Calculated properties

crystal, case, functional, shortest Fe-C distance (center to ligand) [Å], longest Fe-C distance (center to ligand) [Å], Fe-N distance [Å], smallest C-Fe-C angle [degrees], largest C-Fe-C angle [degrees], smallest C-Fe-N angle [degrees]
gaseous Fe(CO)3(NCMe)⁻, "doublet, anion of: (acetonitrile)tricarbonyliron", ωB97X-D3(BJ), 1.763, 1.774, 1.916, 98, 114, 107